DFT results

Calculations on LiLuZn (P-62m, No. 189) with SevenNet-l3i5 (machine-learned potential) yield a K_0 of 51 GPa.
With MACE-MPA-0 (machine-learned potential), we obtain for Pb2AlNbO6 (Fm-3m, No. 225) a K_0 of 160 GPa.
Calculations on TaRh5 (P-62m, No. 189) with PET-MAD-S 1.6 (machine-learned potential) yield a K_0 of 249 GPa.
Calculations on InGaPAs (P3m1) with DFT-r2SCAN yield a K_0 of 70 GPa.
With PET-OMat-S (machine-learned potential), we obtain for KAsO3 (R-3, No. 148) a K_0 of 71 GPa.
Calculations on W6IrNi (Pm-3) with MACE-MPA-0 (machine-learned potential) yield a K_0 of 326 GPa.
Calculations on Li2CdSiSe2Te2 (Fmm2, No. 42) with PET-MAD-S 1.6+D3(BJ) (machine-learned potential) yield a K_0 of 34 GPa.
With rVV10, we obtain for HgSnS2 (P6_3mc, No. 186) a K_0 of 32 GPa.
With PET-OMat-S (machine-learned potential), we obtain for ScZr2Ga6 (P6/mmm) (remark: doubtful: it relaxed to a cell whose proportions differ from the given one's by over 8%) a K_0 of 91 GPa.
Calculations on Cu3Sn4 (C2/m, No. 12) with SevenNet-l3i5 (machine-learned potential) yield a K_0 of 68 GPa.
Calculations on MgCdZnO3 (P3m1, No. 156) with DFT-PBEsol yield a K_0 of 119 GPa.
Calculations on ScAl2N3 (Imm2, No. 44) with DFT-PBEsol yield a K_0 of 179 GPa.